Simulation summary

We ran rev-vdW-DF2 on the tin zinc sulfide SnZnS2 [R3m] (biaxially strained by -0.75% in the (0001) plane) and found that its calculated Eg is 0.99 eV. When the lead tin zinc telluride Pb2Sn2ZnTe5 [P3m1] is calculated with r2SCANh, the calculated Eg is 1.11 eV. We ran hybrid DFT (HSE06) on the tin lead silicide Sn2Pb3Si3 [Cmm2] (biaxially strained by -1% in the (001) plane) and found that its calculated Eg is 0.00 eV. We ran HSE06+D3(BJ) on Pt1 S6 Se2 Sn3 [P3m1] (-2.4% axial strain in the [11-20] direction) and found that its calculated Eg is 0.96 eV. When the La-Sc-Pd-Ga compound LaScPd2Ga2 [P-3m1] is calculated with hybrid DFT (HSE06), the calculated Eg is 0.00 eV. When AgIn2AsS2 [I-4m2] (at 1 GPa) is calculated with B1WC, the calculated Eg is 0.80 eV. We ran DFT (r2SCAN) on the Hf-Ti-Cu compound HfTi3Cu2 [P4mm] and found that its calculated Eg is 0.00 eV. We ran hybrid DFT (HSE06) on the scandium aluminum tin carbide Sc6AlSnC2 [Fm-3m] and found that its calculated Eg is 0.00 eV. We ran r2SCAN-L on the Hf-Ti-Ag compound Hf2TiAg [P4/mmm] and found that its calculated Eg is 0.00 eV. We ran hybrid DFT (HSE06) on the sodium yttrium oxide NaYO2 [P6_3/mmc] (under uniaxial strain of +2% in the [11-20] direction, other dimensions fixed) and found that its calculated Eg is 5.31 eV. We ran DFT (LDA) on Al5 As1 P4 [I-4] (under 0.5 GPa pressure) and found that its calculated Eg is 1.38 eV. We ran CAM-B3LYP on Pb4 S2 Se1 Te1 [C2/m] and found that its calculated Eg is 3.28 eV. When Ba1 O6 Se2 Sr1 [R-3] is calculated with r2SCANh+SOC, the calculated Eg is 5.54 eV. We ran B1WC on the magnesium cadmium zinc oxide MgCdZnO3 [P3m1] (biaxially strained by -1% in the (0001) plane) and found that its calculated Eg is 1.81 eV. When Ba3SrGa4Si4 [P-6m2] (-2.25% uniaxial strain along [0001], other dimensions held) is calculated with HISS, the calculated Eg is 0.00 eV. We ran DFT-PBEsol on the Ti-Ag compound Ti2Ag [I4/mmm] (under uniaxial strain of -1.5% in the [001] direction, other dimensions fixed) and found that its calculated Eg is 0.00 eV. When La4LuSc3O12 [P-1] is calculated with hybrid DFT (HSE06), the calculated Eg is 5.87 eV. When Bi3 Cd3 Ga1 In2 S3 [Cm] is calculated with BEEF-vdW, the calculated Eg is 0.00 eV. When Zr2SnSe3Te3 [P3m1] (on the lattice of Zr2TiSe3Te3) is calculated with hybrid DFT (HSE06), the calculated Eg is 0.00 eV. When the Ti-Pd-Sn compound TiPd2Sn [P4/mmm] is calculated with TM, the calculated Eg is 0.00 eV. We ran hybrid DFT (HSE06) on ZnYSn2 [I4/mmm] and found that its calculated Eg is 0.00 eV. We ran CAM-B3LYP on the magnesium zirconium oxide Mg2ZrO4 [C2/m] and found that its calculated Eg is 8.77 eV. We ran DFT (r2SCAN) on the tin germanide SnGe [C2/m] (under 2 GPa pressure) and found that its calculated Eg is 0.00 eV. When SrCu2Si [P63/mmc] is calculated with DFT-PBEsol, the calculated Eg is 0.00 eV. We ran PBEsol+DMFT on the Mn-Co-Zn compound MnCoZn4 [P4/mmm] (-2% axial strain in the [100] direction) and found that its calculated Eg is 0.00 eV. When AlB2-type VB2 [P6/mmm] (-1.5% axial strain in the [0001] direction) is calculated with hybrid DFT (HSE06), the calculated Eg is 0.00 eV. In the lab, unstrained VB2 (P6/mmm) shows a band gap of 0 eV (a metal, no gap). When As1 Cd2 Ge2 P3 [C2] (-1% axial strain in the [100] direction) is calculated with hybrid DFT (HSE06), the calculated Eg is 1.36 eV. We ran PBEsol+DMFT on O2 Pd1 S1 Si1 [Pmma] (under 4 GPa pressure) and found that its calculated Eg is 0.00 eV. When the silver magnesium mercury fluoride Ag2MgHgF6 [R3] (lattice parameters set to Na2MgHgF6 values) is calculated with DFT-PBEsol, the calculated Eg is 0.86 eV. We ran LDA (VWN) on the Rh-Cu-Al compound RhCu2Al [F-43m] and found that its calculated Eg is 0.00 eV. We ran SCAN+rVV10 on Sb2 Se5 Sn1 [P1] (biaxially strained by -1.6% in the (001) plane) and found that its calculated Eg is 1.40 eV. When Cd1 Se3 Te1 Zn3 [Cm] (-3% axial strain in the [001] direction) is calculated with rev-vdW-DF2, the calculated Eg is 0.32 eV.